Calculated properties

[r²SCAN+rVV10] NbRuBi (F-43m): net magnetic moment = 0.0 μB per atom
[r²SCAN+rVV10] Au₂InGa₂Sn (No. 160): volume = 21 Å³ per atom